Simulation summary

Calculations on Pd4H (Pm-3m) with r²SCAN yield a ρ_calc of 11.34 g cm⁻³, a decomposition energy (negative if stable) of 28 meV per atom, an energy of cohesion of 3.77 eV per atom and a density of states at the Fermi energy of 1.23 per eV per atom.

Calculations on tristrontium aluminate (P1, triclinic) with r²SCAN yield a magnetization M of 0.00 μB per atom.

With r2SCAN+rVV10, we obtain for defect chalcopyrite CdIn2Se4 (I-4) a ρ_calc of 5.46 g cm⁻³, a decomposition energy (negative if stable) of -25 meV per atom and an energy of cohesion of 3.20 eV per atom. In the lab, it shows a density of 5.54 g/cm³ (β).

Calculations on Cd4SSe2Te (I-42m, tetragonal) with HSE06+D3 yield a magnetization M of 0.00 μB per atom.

Calculations on Na on Mg's site in Mg2Si2As3P (C2) with r2SCAN, against HSE06's band edges yield a deepest defect transition level, from the nearer of the VBM and CBM of 0.38 eV, an acceptor ionization energy ΔEA from the valence band edge of 0.38 eV and an E_peak of the acceptor emission of 1.05 eV.

Calculations on the (001) double perovskite NbO6SmSr2 surface with r²SCAN (remark: from the mean of two faces 1.3 eV apart; 4f levels left out) yield a VBM depth below vacuum (semi-local functional) of 5.06 eV and an electron affinity at the semilocal level of 1.25 eV.

With r²SCAN, we obtain for LiYB (Cmcm) an elastic shear modulus of 27 GPa and a modulus of elasticity in tension of 63 GPa.

With r2SCAN+rVV10, we obtain for AlCu2GaSe4 (I-4, tetragonal) an average volume per atom of 21.4 Å³ per atom.

With r²SCAN, we obtain for CaOZr3 (Cmcm, orthorhombic) a crystal elongation from the Wulff construction of 1.08, a degree of flatness of the equilibrium particle shape of 1.14, a fraction of the Wulff shape covered by the predominant {hkl} family of 24 %, a ⟨γ⟩_Wulff of 1.29 J/m², a formation energy of a 5 nm nanoparticle of -0.741 eV per atom and a sphericity Ψ of the equilibrium particle shape of 0.93.

With r2SCAN+rVV10, we obtain for O9Ti4Tl2 (C2/m, monoclinic) an E_form of -2.87 eV per atom.

Calculations on kesterite Cu2SiTe4Zn with r2SCAN+rVV10 (remark: no self-trapped carrier was found) yield a self-trapping energy EST of a hole of 0.00 eV.

With a learned potential, on slabs that it relaxed and DFT didn't, we obtain for nickel orthoarsenate (Cmce, orthorhombic) a Wulff-averaged surface energy from slabs optimized by a machine learning interatomic potential without DFT relaxation of 1.31 J/m², a surface area share of the dominant form in the equilibrium morphology (slabs relaxed by ML potential, not DFT) of 31 %, an equilibrium crystal shape (ECS) flatness (slabs relaxed by ML potential, not DFT) of 1.05, an elongation of the Wulff polyhedron based on surface slabs relaxed by a machine-learned force field instead of DFT of 1.016 and a Wulff shape sphericity (MLIP-relaxed slabs, no DFT relaxation) of 0.96.

With r²SCAN, we obtain for Sc4TeS2 (R-3m) (remark: the magnetic order is undecided) a magnetization M of 0.03 μB per atom.

Calculations on the (011) PdRb2Se2 surface (Immm, orthorhombic) with r2SCAN+rVV10 yield an ionisation energy of 3.27 eV.

Calculations on the (0001) Bi2GaSe4 surface (R-3m, rhombohedral) with r2SCAN+rVV10 yield a vacuum work function of 5.06 eV.

Calculations on rhodium diselenide (Pnma, orthorhombic) with r²SCAN yield a ρ_calc of 7.34 g cm⁻³, a decomposition energy (negative if stable) of -34 meV per atom, an energy of cohesion of 4.02 eV per atom and a density of states at the Fermi energy of 0.16 per eV per atom. In experiments on RhSe2 (pyrite, Pa-3), the density is 8.012 g/cm³ (powder, X-ray density).